DFT results

HSE06 hybrid DFT gives a neutral O vacancy defect in iridium(VI) oxide [R-3c, #167] (32-atom simulation cell) a DOS within ~0.4 eV of E_F of 0.364 states/eV per atom.

HISS gives Al3 Rh1 Sc3 Sn2 [P-62m, #189] (remark: doubtful) a DOS within ~0.2 eV of E_F of 0.220 states/eV per atom.

DFT (PBEsol) predicts that W on the vanadium site in L12 VCo3 (substitution level 1/8) has a DOS within ~0.4 eV of E_F of 0.971 states/eV per atom.

SevenNet-l3i5+D3(BJ) (machine-learned potential) gives ordered MgGe0.5Si0.5O3 [P2_1/c, #14] a G_H of 129.5 GPa, a Young's modulus (Voigt–Reuss–Hill average) of 321.0 GPa, a Poisson's ratio (Voigt–Reuss–Hill average) of 0.239, a speed of sound (longitudinal, polycrystalline) of 9.000 km/s, a transverse sound velocity v_t of the polycrystalline aggregate of 5.268 km/s and a θ_D^el of 844.6 K.